First-principles data

1. CuMnO4 in C2/c: r2SCAN magnetic moment 0.0 μB/atom
2. Ruddlesden–Popper Sr3Co2O5Cl2: r2SCAN+rVV10 largest atomic moment 2.63 μB, magnetisation 0.00 T
3. Na2CaZn3As4 in Imm2: HSE06 calculated least direct gap 0.65 eV
4. MnBr2 in P-3m1: r2SCAN+U volume 29 Å³/atom
5. NbVMo2B4 in Amm2: r2SCAN bulk modulus 301 GPa
6. ZrSeS in P3m1: r2SCAN formation energy -1.7 eV/atom
7. CrTeI in Imma: r2SCAN+rVV10 magnetic moment 1.0 μB/atom
8. KNi2O4 in R-3m: r2SCAN (remark: the magnetic order is undecided) largest atomic moment 1.60 μB, magnetisation 0.00 T, lead of parallel spins over the best other order -3.8 meV per magnetic atom
9. LuPt2Sn2 in P63/mmc: r2SCAN volume 22 Å³/atom
10. CrOF in P-3: r2SCAN+rVV10 density 4.53 g/cm³, energy above competing phases 64 meV/atom, cohesive energy 5.20 eV/atom
11. SrCa2Cl6 in C2/c: HSE06 calculated least direct gap 6.43 eV
12. TaReCoGe in F-43m: r2SCAN magnetic moment 0.0 μB/atom
13. B2CN2 in P3m1: HSE06 calculated least direct gap 0.12 eV
14. CsK4CuSb2 in R-3m: HSE06 calculated least direct gap 1.96 eV
15. Ta8HgSe in P4mm, compare: mixture: PBEsol volume in PBEsol 18.29 Å³ per atom, formation energy in PBEsol -0.071 eV per atom
16. BaRhPdAs2 in I-4m2: r2SCAN formation energy -0.8 eV/atom